Q: What does r2SCAN+rVV10 give for a neutral Hf-on-Ni antisite in Hf4NiSi (P4/mcc) (24-atom cell)?
A: The mean density of states in a window of roughly ±0.4 eV centred on EF is 0.863 states/eV per atom.

Task: estimate the r2SCAN+SOC result for La3Pd2CuIn3 (P31m, No. 157).
Answer: mean density of states in a window of roughly ±0.4 eV centred on EF 0.575 states/eV per atom

Q: What does HSE06 hybrid DFT give for a Ge-for-Si substitution (6-fold site) in ZrNi6Si4 (P-6m2, No. 187) (12.5% Ge-doped) (remark: doubtful: the average over energy may be far from the value at the Fermi level itself, and can even change the other way)?
A: The mean density of states in a window of roughly ±0.4 eV centred on EF is 0.353 states/eV per atom.

Q: What does rVV10 give for V substituting for Ti (6-fold site) in Ti2Ni (Fd-3m) (1 in 16)?
A: The mean density of states in a window of roughly ±0.4 eV centred on EF is 1.523 states/eV per atom.